- Mg3In2P4 (space group P-3m1): DFT (r2SCAN) mass density 3.49 g/cm^3, energy relative to the most stable decomposition products 140 meV/atom, cohesion energy 3.09 eV per atom
- Li2CoH4 (space group I4/mmm): DFT (r2SCAN) enthalpy of formation -0.34 eV per atom
- ZrMoP (space group P-62m): PBEsol, Reuss's bound at 300 K PBEsol Reuss bulk modulus K$_R$ at room temperature 208 GPa
- Ga2Al4O9 (space group P-3c1), temperature: 300, bands: hse06, carriers: holes, doping: 19: AMSET (r²SCAN's bands fitted to HSE06's, with spin-orbit coupling) ratio of POP to total scattering rate for holes in the pristine crystal at room temperature 92 %, AMSET thermopower at room temperature for 10¹⁹ cm⁻³ hole doping 501 uV/K
- Na$_6$SnSb (space group P-3m1, No. 164), element: Sn: DFT (r2SCAN) site-to-site spread in ¹¹⁹Sn isomer shift (δ$_{max}$ − δ$_{min}$) 0.00 mm/s, peak separation of the ¹¹⁹Sn quadrupole doublet 1.47 mm/s
- calcium tantalum oxynitride (CaTaO$_2$N) (space group Cmc2$_1$, No. 36): DFT (r2SCAN) theoretical smallest direct band-gap energy E$_g$,dir 2.83 eV [measured: CaTaO2N (perovskite, Pnma): optical gap = 2.4 eV (powder, 298 K, diffuse reflectance onset)]
- Nb5As2I8 (space group C2/m): r²SCAN+rVV10 mass density 5.72 g/cm^3, cohesion energy 4.05 eV per atom, electronic density of states at the Fermi level N(E$_F$) 0.208 per eV per atom
- LiBe2F5 (space group C2221): r²SCAN+rVV10 (remark: without LO-TO splitting) highest phonon wavenumber at q = 0 (without LO–TO splitting) 941 cm^-1